amorphous SiO2 with 4.1 OH groups/nm², C atom (in C5H15N2Si; bonded to 3 H and N; one of 4 alike) of the adsorbed product of the step O-H* + SiMe2(NMe2)2 → O-SiMe(NMe2)2* + CH4, coverage 0.69 × 10¹⁴ cm⁻²; HSE06 ΔSCF on r2SCAN+rVV10 geometries (remark: its lab check passed, but had no case like this; one small patch, and a learned potential made the glass; the surface is metastable, as it has a lower form; the product may have lower forms); core-level C 1s binding energy (from the vacuum level of the adsorbate-free surface, calibrated to one measured line): 290.96 eV
OH-terminated m-HfO2(-111) (terminal OH: 2.3 nm⁻², bridging OH: 2.3 nm⁻²), C atom (in C7H9Ru; bonded to H, 2 C and Ru; one of 4 alike) of the adsorbed product of the step O-H* + Ru(EtCp)(dmpd) → O-Ru(EtCp)* + Hdmpd (dmpd = 2,4-dimethylpentadienyl), coverage 0.76 × 10¹⁴ cm⁻²; r2SCAN ΔSCF on r2SCAN+rVV10 geometries (remark: its lab check passed, but had no case like this; the product may have lower forms); core-level C 1s binding energy (from the vacuum level of the adsorbate-free surface, calibrated to one measured line): 289.90 eV
Ru(0001) slab with an ordered (2×2) overlayer of O adatoms in threefold hcp positions (¼ monolayer), C atom (bonded to H, C and S, and to O of the surface) of intact adsorbed thiophene, coverage 0.99 × 10¹⁴ cm⁻²; PBEsol ΔSCF on r2SCAN+rVV10 geometries (remark: its lab check passed, but had no case like this; partly dissociated, with a bond stretched by over 18%; a bond of the surface opens); core-level C 1s binding energy (from the Fermi level, calibrated to one measured line): 285.70 eV
adsorbate-free Mo (110) facet, C atom (bonded to 3 H and Si; one of 3 alike) of intact adsorbed SiMe3(OMe), coverage 0.89 × 10¹⁴ cm⁻²; RPBE ΔSCF on r2SCAN+rVV10 geometries (remark: its lab check passed, but had no case like this; the hole is probably overscreened in this small cell; a charge-transfer final state, so the main line may lie higher); core-level C 1s binding energy (from the Fermi level, calibrated to one measured line): 285.35 eV
hydroxylated α-Al2O3(0001) slab carrying 15.3 bridging OH groups per square nanometer of surface, C atom (in C13H17HfO; bonded to 3 C and Hf) of the adsorbed product of the step O-H* + Hf(MeCp)2Me(OMe) → O-Hf(MeCp)2(OMe)* + CH4, coverage 0.73 × 10¹⁴ cm⁻²; r2SCAN ΔSCF on r2SCAN+rVV10 geometries (remark: its lab check passed, but had no case like this; the product may have lower forms); core-level C 1s binding energy (from the vacuum level of the adsorbate-free surface, calibrated to one measured line): 288.56 eV
adsorbate-free Ir (111) facet, C atom (bonded to H and 2 C, and to Ir of the surface) of intact adsorbed hexafluoroacetylacetone (enol), coverage 0.98 × 10¹⁴ cm⁻²; RPBE ΔSCF on r2SCAN+rVV10 geometries (remark: its lab check passed, but had no case like this); core-level C 1s binding energy (from the Fermi level, calibrated to one measured line): 284.38 eV
Cl/Si(100)-(2×1) (1 ML, one Cl per dimer atom), C atom (in C2H5; bonded to 2 H and C, and to Si of the surface) of reacted GaEt3 (split into C4H10ClGa (with Cl from the slab, with no bond to the surface) and C2H5 (on Si)), coverage 0.85 × 10¹⁴ cm⁻²; r2SCAN ΔSCF on r2SCAN+rVV10 geometries (remark: its lab check passed, but had no case like this; other products may be lower); core-level C 1s binding energy (from the vacuum level of the adsorbate-free surface, calibrated to one measured line): 289.18 eV